## gas-phase abstraction Ir(EtCp)(chd) + CH3 → Ir(cyclo[C(CH2CH2)CHCHCHCH])(chd) + CH4, chd: 1,3-cyclohexadiene
ωB97M-V//ωB97X-D3(BJ) results
remark: this method missed its lab check on activation energies
activation enthalpy at 298 K relative to the separated reactants on the doublet surface: 56.2 kJ/mol

## gas-phase reaction MoOF4 + Si(NH2)(OSiH3)3 → MoO(NHSi(OSiH3)3)F3 + HF, second reactant: a molecular model of an amino group on oxide; surface modeled: silicon oxynitride
PBE0-D3(BJ)//ωB97X-D3(BJ) results
remark: not checked against measurements
enthalpy barrier at 298 K with respect to the free reactants on the singlet potential energy surface: 16.4 kJ/mol